tetragonal Nb3PdAu (space group No. 107); r²SCAN; G 61.7 GPa; elastic modulus (E) 167 GPa; Poisson's coefficient ν 0.35; calculated density 11.2 g/cm^3; K 188 GPa; Ranganathan–Ostoja-Starzewski anisotropy index 0.28
trigonal SrAu8Bi3 (space group No. 156); r²SCAN; energy width ΔE of the hyperbolic window 0.00 eV; interband ε2 averaged over 800–2500 nm 45
orthorhombic LiNpHfS4 (space group No. 74); r²SCAN; free-carrier plasma frequency 0.26 eV; RMS Fermi velocity 1.54 ×10⁵ m/s; smallest principal plasma frequency 0.17 eV; max. plasma freq. 0.33 eV; resistivity–mean free path product along the best axis 721 ×10⁻¹⁶ Ω m²; transport spin polarisation 95 %
PtGeTe (space group Pmn21); r²SCAN; absorptive part of the interband relative permittivity at 3 eV 24; absorptive part of the interband relative permittivity at 5 eV 9.5
cubic TiCo4In (space group No. 216); r²SCAN; density of states at the Fermi level 1.35 per eV per atom
Ra2Ca2P2O (space group I4/mmm); r2SCAN+rVV10; electron effective mass mn* (density of states) 0.38 m_e; effective DOS Nc (T = 300 K) 6e+18 cm⁻³; energy offset of the second conduction band from the first 1.26 eV; valence-band hole effective mass 0.43 m_e; effective hole mass for density of states calculations 0.87 m_e; valence-band effective DOS at room temperature 2e+19 cm⁻³
La2Ru2Sn2N (space group C2/m); r²SCAN; average Bader volume of La 22.7 Å3; average Bader volume of Ru 20.7 Å3; average Bader volume of Sn 26.9 Å3; average Bader volume of N 12.0 Å3
MnPd4PtP (space group P4/mmm); r²SCAN; interband ε2 averaged over 800–2500 nm 31
monoclinic CaMn3O5 (space group No. 11); r2SCAN+U; stiffness matrix element C11 222 GPa; stiffness matrix element C12 84.5 GPa; stiffness matrix element C13 72.1 GPa; stiffness matrix element C22 256 GPa; stiffness matrix element C23 110 GPa; stiffness matrix element C33 230 GPa
tetragonal V2Co2Rh (space group No. 127); r²SCAN; volume per atom 12.0 Å^3/atom
rhombohedral K4La3PaS8 (space group No. 166); r2SCAN+rVV10; absolute value of the spin moment μS at the Pa site (SOC included) 1.06 μ_B
Sr3CaGe2 (space group Ibam); r²SCAN; ΔHf -0.62 eV/atom
tetragonal Cu2CoBr4 (space group No. 121); r2SCAN+U+rVV10; K/G 2.56; longitudinal wave velocity 3.01 km/s; shear sound velocity 1.53 km/s; mean sound velocity vm 1.71 km/s; θ_Debye 176 K; minimum lattice thermal conductivity κ_min 0.40 W m-1 K-1
YPtSi (space group P-6m2); r²SCAN; volume per atom 19.9 Å^3/atom
hexagonal LiBaP (space group No. 194); r2SCAN+rVV10 shifted to the HSE06 gap; n∞ 2.72; high-frequency dielectric constant ε∞ 7.38; refractive index at 589 nm 3.34; zero-frequency electronic birefringence Δn(0) 0.212; birefringence Δn at 589 nm 0.167; photon energy hν at the 1 per micron onset of direct absorption 1.72 eV
tetragonal ZnInAlTe4 (space group No. 82); HSE; calculated Eg 1.87 eV
trigonal Ba3Mn2MoO9 (space group No. 164); r²SCAN; avg. spin mag. moment per Mn (own + induced) 3.99 μ_B
monoclinic YPtZn3 (space group No. 11); r²SCAN; calculated E_gap with SO coupling 0.00 eV
monoclinic SrCuInS3 (space group No. 11); r²SCAN; G 31.0 GPa; elastic modulus (E) 79.0 GPa; Poisson's coefficient ν 0.27; calculated density 4.61 g/cm^3; K 57.5 GPa; Ranganathan–Ostoja-Starzewski anisotropy index 0.31
rhombohedral Na2LiLaBr6 (space group No. 146); r2SCAN+rVV10; hull distance 59 meV atom⁻¹; cohesive energy per atom 3.63 eV/atom; calculated density 3.72 g/cm^3
triclinic Ti5Ta2Nb2 (space group No. 2); r²SCAN; net magnetization 0.00 Bohr magnetons per atom
YPtAl4 (space group Cmcm); r²SCAN (remark: metallic, and in good metals electrons carry most of the heat); K/G 1.77; longitudinal wave velocity 5.53 km/s; shear sound velocity 3.14 km/s; mean sound velocity vm 3.49 km/s; θ_Debye 394 K; minimum lattice thermal conductivity κ_min 0.95 W m-1 K-1
tetragonal Mg2Cu2In (space group No. 127); r²SCAN; stiffness matrix element C11 139 GPa; stiffness matrix element C12 37.4 GPa; stiffness matrix element C13 56.9 GPa; stiffness matrix element C33 77.3 GPa; stiffness matrix element C44 48.1 GPa; stiffness matrix element C66 42.4 GPa
orthorhombic Pd2PtAl (space group No. 69); r²SCAN; G 48.7 GPa; elastic modulus (E) 135 GPa; Poisson's coefficient ν 0.38; calculated density 12.3 g/cm^3; K 192 GPa; Ranganathan–Ostoja-Starzewski anisotropy index 2.1